Calculated properties

Crystal & Space group & System & Method & Remark & Result \\
\hline
Zr-Nb-Mo compound ZrNb$_{2}$Mo$_{2}$ & #63 & (0 0 1) surface, t$_{film}$ = 7.0 Å & DFT (PBEsol) & - & electronic density of states near the Fermi level (within about 0.2 eV) 1.235 states/eV per atom \\
yttrium palladium silicide (YPd$_{2}$Si) & #194 & - & HISS & - & electronic density of states near the Fermi level (within about 0.2 eV) 0.337 states/eV per atom \\
CoAg2Cu3 & P-3m1 & - & GAM & - & electronic density of states near the Fermi level (within about 0.2 eV) 0.545 states/eV per atom; DOS spin polarization near E$_{F}$ -49.45 %; maximum local spin moment 1.868 Bohr magnetons \\
V2Pd3 & Cmcm & (110) surface, 8.9 Å film & r2SCAN meta-GGA & - & electronic density of states near the Fermi level (within about 0.2 eV) 1.089 states/eV per atom \\
Ru-Rh-Co-Al compound Ru$_{3}$Rh$_{2}$CoAl$_{6}$ & #71 & (0 0 1) surface, t$_{film}$ = 12.5 Å & N12 & - & electronic density of states near the Fermi level (within about 0.2 eV) 0.477 states/eV per atom \\
strontium tin phosphide (Sr$_{4}$SnP) & #123 & (1 0 1) surface, t$_{film}$ = 13.1 Å & DFT (PBEsol) & - & electronic density of states near the Fermi level (within about 0.2 eV) 0.567 states/eV per atom \\
ScInSe2 & R3m & - & DFT-LDA & - & electronic density of states near the Fermi level (within about 0.2 eV) 0.068 states/eV per atom \\
strontium magnesium gallium germanide (SrMgGaGe$_{2}$) & #119 & - & HSE12s & - & electronic density of states near the Fermi level (within about 0.2 eV) 0.281 states/eV per atom \\
zirconium gallium nitride (Zr$_{2}$GaN) & #160 & - & r2SCAN+SOC & - & electronic density of states near the Fermi level (within about 0.2 eV) 0.385 states/eV per atom; average Fermi velocity 4.637 10⁵ m/s \\
VTlF2 & R-3m & (11-20) surface, 6.5 Å film & r2SCAN meta-GGA & - & electronic density of states near the Fermi level (within about 0.2 eV) 0.257 states/eV per atom; DOS spin polarization near E$_{F}$ 6.83 %; maximum local spin moment 2.388 Bohr magnetons \\
magnesium rhodium silicide (MgRh$_{2}$Si) & #225 & - & r2SCAN-L & - & electronic density of states near the Fermi level (within about 0.2 eV) 0.339 states/eV per atom; average Fermi velocity 4.450 10⁵ m/s \\
magnesium tin phosphide (MgSnP) & - & film, in (10$\bar{1}$1) orientation,, around 8 Å in thickness, indices relative to the ordered structure's axes & DFT (PBEsol) & - & electronic density of states near the Fermi level (within about 0.2 eV) 0.468 states/eV per atom \\
vanadium molybdenum carbide (VMoC) & #156 & (11$\bar{2}$0) surface, t$_{film}$ = 7.4 Å & r2SCAN+SOC & - & electronic density of states near the Fermi level (within about 0.2 eV) 0.823 states/eV per atom \\
Fe-Pt-Pd-Ni compound Fe$_{5}$PtPdNi$_{3}$ & #38 & (0 1 0) surface, t$_{film}$ = 7.2 Å & DFT (PBEsol) & - & electronic density of states near the Fermi level (within about 0.2 eV) 1.024 states/eV per atom; DOS spin polarization near E$_{F}$ -60.61 %; maximum local spin moment 3.043 Bohr magnetons \\
Rh-Pd-Bi compound RhPdBi$_{4}$ & #123 & (1 0 1) surface, t$_{film}$ = 3.9 Å & HSE12s & doubtful: the k-mesh, or the interpolation on it, may be too coarse & electronic density of states near the Fermi level (within about 0.2 eV) 0.463 states/eV per atom \\
Ti-Ga compound Ti$_{3}$Ga & #59 & (1 0 0) surface, t$_{film}$ = 9.2 Å & TM & - & electronic density of states near the Fermi level (within about 0.2 eV) 1.188 states/eV per atom \\
Pd6NiAl2 & - & (001) film, about 12 Å thick ({110} on the underlying tetragonal axes) & DFT (PBEsol) & - & electronic density of states near the Fermi level (within about 0.2 eV) 0.656 states/eV per atom \\
SrCu2AsSb & P4/nmm & - & r2SCAN meta-GGA & - & electronic density of states near the Fermi level (within about 0.2 eV) 0.369 states/eV per atom \\
VWGe4 & C2/m & (110) surface, 12.2 Å film & DFT-LDA & - & electronic density of states near the Fermi level (within about 0.2 eV) 0.582 states/eV per atom \\
CaY2Te3 & - & (010) film, about 9 Å thick & rMS-RPBEl & - & electronic density of states near the Fermi level (within about 0.2 eV) 0.457 states/eV per atom \\
VWRu & P4/nmm & - & MGGAC & - & electronic density of states near the Fermi level (within about 0.2 eV) 0.604 states/eV per atom \\
Ag-Al compound AgAl$_{8}$ & #139 & (1 1 0) surface, t$_{film}$ = 12.1 Å & HSE06 hybrid DFT & doubtful & electronic density of states near the Fermi level (within about 0.2 eV) 0.304 states/eV per atom \\
Ca-Pd-Au compound CaPd$_{2}$Au$_{4}$ & #139 & (1 0 1) surface, t$_{film}$ = 12.7 Å & rev-vdW-DF2 & doubtful & electronic density of states near the Fermi level (within about 0.2 eV) 0.335 states/eV per atom \\
SrMg2PtSi & I4mm & (100) surface, 4.4 Å film & SCAN+rVV10 & doubtful & electronic density of states near the Fermi level (within about 0.2 eV) 0.404 states/eV per atom \\
Hf-Nb compound HfNb$_{11}$ & #65 & (0 1 0) surface, t$_{film}$ = 13.9 Å & r2SCAN+SOC & - & electronic density of states near the Fermi level (within about 0.2 eV) 1.321 states/eV per atom \\
MnCo3B2 & Fmm2 & (110) surface, 7.2 Å film & r2SCAN meta-GGA & - & electronic density of states near the Fermi level (within about 0.2 eV) 0.522 states/eV per atom; DOS spin polarization near E$_{F}$ -19.78 %; maximum local spin moment 3.577 Bohr magnetons \\
Y4PdAg2Ga & R-3m & (10-10) surface, 7.2 Å film & r2SCAN meta-GGA & - & electronic density of states near the Fermi level (within about 0.2 eV) 0.680 states/eV per atom \\
Mg-La-Zn-Sn compound Mg$_{2}$LaZn$_{2}$Sn$_{2}$ & #166 & (11$\bar{2}$0) surface, t$_{film}$ = 11.7 Å & HSE06 hybrid DFT & doubtful & electronic density of states near the Fermi level (within about 0.2 eV) 0.333 states/eV per atom \\
Hf2Zr2TiN5 & I4mm & (110) surface, 4.5 Å film & HSE06 hybrid DFT & - & electronic density of states near the Fermi level (within about 0.2 eV) 0.374 states/eV per atom \\
Ti-Pt compound Ti$_{2}$Pt$_{3}$ & #63 & (0 0 1) surface, t$_{film}$ = 9.2 Å & r2SCAN+SOC & - & electronic density of states near the Fermi level (within about 0.2 eV) 0.635 states/eV per atom \\
W-Co-Pt compound WCoPt$_{2}$ & #139 & (1 0 0) surface, t$_{film}$ = 3.8 Å & HSE03 & - & electronic density of states near the Fermi level (within about 0.2 eV) 0.461 states/eV per atom; DOS spin polarization near E$_{F}$ -6.50 %; maximum local spin moment 2.082 Bohr magnetons \\
Hf-Co-Sn compound Hf$_{2}$CoSn & #11 & (1 0 0) surface, t$_{film}$ = 16.3 Å & HSE06 hybrid DFT & - & electronic density of states near the Fermi level (within about 0.2 eV) 0.505 states/eV per atom \\